With DFT (PBEsol), we obtain for Au substituting for Ag (next to 9 Ag and 3 In) in Ag3In (P-6m2) (16.7% Au) (remark: doubtful) a D(E) averaged from about 0.4 eV below to about 0.4 eV above EF of 0.295 states/eV per atom.
Calculations on Nb substituting for Ti in a sheet of ZrTiSe4 (16.7% Nb) with DFT (PBE) (remark: doubtful: the average over energy may be far from the value at the Fermi level itself, and can even change the other way) yield a D(E) averaged from about 0.4 eV below to about 0.4 eV above EF of 0.251 states/eV per atom.
Calculations on hafnium at the tantalum position in Co₆NbTa (P4/mmm) (1 in 4) with DFT (PBEsol) yield a D(E) averaged from about 0.4 eV below to about 0.4 eV above EF of 1.105 states/eV per atom.
Calculations on the neutral tungsten vacancy in WTaSe₄ (P6̄m2) (24-atom cell) with DFT (PBE) (remark: doubtful) yield a D(E) averaged from about 0.4 eV below to about 0.4 eV above EF of 0.691 states/eV per atom.
Calculations on Rh2Co2NiPtAl6 (Imm2) with DFT (PBEsol) yield a D(E) averaged from about 0.4 eV below to about 0.4 eV above EF of 0.488 states/eV per atom, an electron spin polarization in an energy window around EF of 3.46 %, a largest on-site spin moment of 0.640 μ_B and a ΔH_mix relative to RhCoNiAl₃ (Immm) and RhCoPtAl₃ (Immm) of 7.264 meV atom⁻¹.
With DFT-LDA, we obtain for the neutral carbon vacancy in NbHfCN (R3m) (28-atom cell) a D(E) averaged from about 0.4 eV below to about 0.4 eV above EF of 0.367 states/eV per atom.
With DFT (PBEsol), we obtain for Al substituting for Ge (next to 1 Ge and 3 Sn) in Ge3Sn (P3m1) (1 in 27) a D(E) averaged from about 0.4 eV below to about 0.4 eV above EF of 0.137 states/eV per atom.
Calculations on bromine at the selenium position (next to 3 Ta) in WTaSe₂Te₂ (P3m1) (under +2% of biaxial strain in the (0001) plane, 1 in 8) with r²SCAN+rVV10 yield a D(E) averaged from about 0.4 eV below to about 0.4 eV above EF of 0.246 states/eV per atom.
With DFT (PBE), we obtain for arsenic at the selenium position in cubic PdSe₂ (1 in 16) a D(E) averaged from about 0.4 eV below to about 0.4 eV above EF of 0.555 states/eV per atom.
Calculations on PbTaS₂ (P6₃/mmc) with DFT (PBEsol) (remark: doubtful) yield a D(E) averaged from about 0.4 eV below to about 0.4 eV above EF of 0.378 states/eV per atom.
With r2SCAN meta-GGA, we obtain for Ca substituting for Y in L12 YAl3 (Pm-3m) (25% Ca) a D(E) averaged from about 0.4 eV below to about 0.4 eV above EF of 0.290 states/eV per atom.
With DFT-LDA, we obtain for aluminum at the vanadium position in VMoS₄ (P3̄m1) (25% Al) a D(E) averaged from about 0.4 eV below to about 0.4 eV above EF of 0.343 states/eV per atom, an electron spin polarization in an energy window around EF of -6.39 %, a total spin moment per cell of 1.315 μ_B and a largest on-site spin moment of 0.415 μ_B.
Calculations on Sn₅Ba (P6/mmm) with WC yield a D(E) averaged from about 0.4 eV below to about 0.4 eV above EF of 0.490 states/eV per atom.
Calculations on Nb₃Ta (Fm3̄m) with DFT (PBE) yield a D(E) averaged from about 0.4 eV below to about 0.4 eV above EF of 1.394 states/eV per atom and a ΔE_mix vs. Im3̄m Ta and Im3̄m Nb of -1.175 meV atom⁻¹.
With DFT (PBE), we obtain for vanadium at the tungsten position (site 1 of 3) in Mo₅W₃N₈ (Cm) (1 in 6) a D(E) averaged from about 0.4 eV below to about 0.4 eV above EF of 0.428 states/eV per atom.
Calculations on a neutral N interstitial in IrPtGeSi (Pmc21) (32-atom cell) with DFT (PBE) yield a D(E) averaged from about 0.4 eV below to about 0.4 eV above EF of 0.203 states/eV per atom.
With DFT-LDA, we obtain for SnTiSe₄ (P3̄m1) a D(E) averaged from about 0.4 eV below to about 0.4 eV above EF of 0.302 states/eV per atom.
With PBE+D4, we obtain for Ca substituting for Ba in Ba3N (P63/mcm) (16.7% Ca) a D(E) averaged from about 0.4 eV below to about 0.4 eV above EF of 0.868 states/eV per atom.
Calculations on Au substituting for Mg in eta-MgZn2 (P63/mmc) (1 in 12) with DFT (PBE) yield a D(E) averaged from about 0.4 eV below to about 0.4 eV above EF of 0.240 states/eV per atom.
Calculations on FeRuBi₂O₆ (R3) with SCAN yield a D(E) averaged from about 0.4 eV below to about 0.4 eV above EF of 0.477 states/eV per atom, an electron spin polarization in an energy window around EF of -9.09 % and a largest on-site spin moment of 3.944 μ_B.
With LDA (VWN), we obtain for substitutional indium in fcc Au (12.5% In) (remark: doubtful: the k-mesh, or the interpolation on it, may be too coarse) a D(E) averaged from about 0.4 eV below to about 0.4 eV above EF of 0.298 states/eV per atom.
With PBE+D3, we obtain for tellurium at the antimony position (site 3 of 4) in GaIn₃Sb₄ (P3m1) (6.25% Te) a D(E) averaged from about 0.4 eV below to about 0.4 eV above EF of 0.106 states/eV per atom.
With SCAN, we obtain for NbHfTiC₃ (P3m1) a D(E) averaged from about 0.4 eV below to about 0.4 eV above EF of 0.239 states/eV per atom.
Calculations on KCsNO₈I (I4̄m2) with DFT (PBE) (remark: doubtful: the average over energy may be far from the value at the Fermi level itself, and can even change the other way) yield a D(E) averaged from about 0.4 eV below to about 0.4 eV above EF of 0.639 states/eV per atom.